crystal  space group  case  functional  remark  result
PbHfH₆  C2/m  -  DFT-PBEsol  -  electronic density of states near the Fermi level (within about 0.2 eV) 0.098 states/eV per atom
orthorhombic NiGe  Pnma  -0.75% biaxial strain in the (001) plane  DFT-PBE  -  electronic density of states near the Fermi level (within about 0.2 eV) 0.335 states/eV per atom; ΔE vs. the undeformed cell 1.114 meV per atom; average in-plane stress (tensile positive) -1.675 GPa
Li₂Ni₂CS  P4mm  -  PW91  -  electronic density of states near the Fermi level (within about 0.2 eV) 0.408 states/eV per atom
Zr₂NbN₃  I4/mmm  +1% uniaxial strain along [001]  WC  -  electronic density of states near the Fermi level (within about 0.2 eV) 0.403 states/eV per atom
CdCoO₂  R-3m  -  DFT-PBEsol  -  electronic density of states near the Fermi level (within about 0.2 eV) 0.953 states/eV per atom; ⟨vF⟩ 0.984 10⁵ m/s; spin polarization ratio near the Fermi energy -98.12 %; maximum atom-resolved spin moment 2.490 μB
KLaRu₂O₆  I-42m  -  DFT-r2SCAN  -  electronic density of states near the Fermi level (within about 0.2 eV) 0.271 states/eV per atom; spin polarization ratio near the Fermi energy -91.72 %; maximum atom-resolved spin moment 1.401 μB
CoCu  P-6m2  +1.5% biaxial strain in the (10-10) plane  LDA (VWN)  -  electronic density of states near the Fermi level (within about 0.2 eV) 1.133 states/eV per atom; ⟨vF⟩ 2.913 10⁵ m/s; spin polarization ratio near the Fermi energy -67.46 %; maximum atom-resolved spin moment 1.542 μB
ordered W₀.₇₅Mo₀.₂₅  R-3m  -  DFT-PBEsol  -  electronic density of states near the Fermi level (within about 0.2 eV) 0.493 states/eV per atom; ⟨vF⟩ 7.733 10⁵ m/s
LiAgZn₂  Fm-3m  -  DFT-PBE  -  electronic density of states near the Fermi level (within about 0.2 eV) 0.256 states/eV per atom; ⟨vF⟩ 12.59 10⁵ m/s
TiCo  Pm-3m  -  DFT-PBEsol  not the ground state  electronic density of states near the Fermi level (within about 0.2 eV) 1.066 states/eV per atom; ⟨vF⟩ 3.224 10⁵ m/s; maximum atom-resolved spin moment 0.750 μB
Ba₂TiRuO₆  P4/mmm  on the lattice of Sr2TiRuO6  r²SCAN+rVV10  -  electronic density of states near the Fermi level (within about 0.2 eV) 0.140 states/eV per atom
θ-CuGa₂  -  +4.5% biaxial strain in the (001) plane  PBE+D3(BJ)  -  electronic density of states near the Fermi level (within about 0.2 eV) 0.324 states/eV per atom; average in-plane stress (tensile positive) 4.918 GPa
permingeatite (Cu₃SbSe₄)  -  +4.5% shear strain between [110] and [001]  DFT-r2SCAN  -  electronic density of states near the Fermi level (within about 0.2 eV) 0.267 states/eV per atom; ΔE vs. the undeformed cell 4.649 meV per atom; shear stress 1.452 GPa
ordered Cd₀.₅Zn₀.₅O  P4/mmm  -  PBE+U+D3(BJ)  doubtful  electronic density of states near the Fermi level (within about 0.2 eV) 0.044 states/eV per atom
WC-type NbN  -  -4.5% biaxial strain in the (0001) plane, other dimensions held  DFT-PBE  -  electronic density of states near the Fermi level (within about 0.2 eV) 0.099 states/eV per atom; ΔE vs. the undeformed cell 121.1 meV per atom; average in-plane stress (tensile positive) -43.04 GPa
VNbS₄  -  2D form  DFT-PBE  -  electronic density of states near the Fermi level (within about 0.2 eV) 0.448 states/eV per atom; spin polarization ratio near the Fermi energy -28.07 %; maximum atom-resolved spin moment 1.035 μB
ordered Ba₀.₅Ca₀.₅NbO₃  Amm2  -  r²SCAN+rVV10  doubtful  electronic density of states near the Fermi level (within about 0.2 eV) 0.248 states/eV per atom
Pb2TiRuO6  P4/mmm  -  DFT (LDA)  -  electronic density of states near the Fermi level (within about 0.2 eV) 0.369 states/eV per atom; polycrystalline shear modulus in the Voigt-Reuss-Hill approximation 90.02 GPa; Hill Young's modulus EH 237.0 GPa; C11 318.6 GPa; C12 160.8 GPa; C13 151.1 GPa
Pd₂In₃  P-3m1  -  DFT-r2SCAN  -  electronic density of states near the Fermi level (within about 0.2 eV) 0.282 states/eV per atom
Cd₂OTe  P3m1  at 2 GPa  DFT-PBE  -  electronic density of states near the Fermi level (within about 0.2 eV) 0.252 states/eV per atom
ordered W₀.₅Mo₀.₅S₃  Amm2  +4.5% biaxial strain in the (001) plane  rVV10  -  electronic density of states near the Fermi level (within about 0.2 eV) 0.291 states/eV per atom; ΔE vs. the undeformed cell 18.15 meV per atom; average in-plane stress (tensile positive) 2.765 GPa
TiRuC  P-62m  on the lattice of ZrRuC  vdW-DF  -  electronic density of states near the Fermi level (within about 0.2 eV) 0.697 states/eV per atom
PdMg₂Zn  P4/mmm  -  DFT-PBE  -  electronic density of states near the Fermi level (within about 0.2 eV) 0.292 states/eV per atom; ⟨vF⟩ 10.56 10⁵ m/s
MnP-type NiSi  -  -  AM05  -  electronic density of states near the Fermi level (within about 0.2 eV) 0.258 states/eV per atom
ordered InP₀.₅Sb₀.₅  P4/mmm  -  DFT-r2SCAN  -  electronic density of states near the Fermi level (within about 0.2 eV) 0.568 states/eV per atom; ⟨vF⟩ 7.227 10⁵ m/s
cubic perovskite KBiO₃  -  -  DFT-PBE  -  electronic density of states near the Fermi level (within about 0.2 eV) 0.372 states/eV per atom
RuIr₂Co  C2/m  +1.6% biaxial strain in the (001) plane  TPSS  -  electronic density of states near the Fermi level (within about 0.2 eV) 1.142 states/eV per atom; ⟨vF⟩ 4.157 10⁵ m/s; spin polarization ratio near the Fermi energy -11.36 %; maximum atom-resolved spin moment 1.367 μB
Pt₃IrGeSi₃  Pm  at 16 GPa  rev-vdW-DF2  -  electronic density of states near the Fermi level (within about 0.2 eV) 0.213 states/eV per atom
Si₄CGe₃  Amm2  +1% uniaxial strain along [010], other dimensions held  DFT-PBEsol  -  electronic density of states near the Fermi level (within about 0.2 eV) 0.127 states/eV per atom; ΔE vs. the undeformed cell 1.098 meV per atom; uniaxial normal stress (compression negative) 1.890 GPa
WVS₂Se₂  -  2D form  revPBE  -  electronic density of states near the Fermi level (within about 0.2 eV) 0.413 states/eV per atom; spin polarization ratio near the Fermi energy 4.72 %; maximum atom-resolved spin moment 0.380 μB
FeCoPtNi  Pmmm  +1.6% uniaxial strain along [001]  DFT-PBE  -  electronic density of states near the Fermi level (within about 0.2 eV) 0.664 states/eV per atom; spin polarization ratio near the Fermi energy -40.06 %; maximum atom-resolved spin moment 2.842 μB
LaTiGe  P4/nmm  -  DFT-PBE  -  electronic density of states near the Fermi level (within about 0.2 eV) 1.220 states/eV per atom; spin polarization ratio near the Fermi energy -5.06 %; maximum atom-resolved spin moment 0.173 μB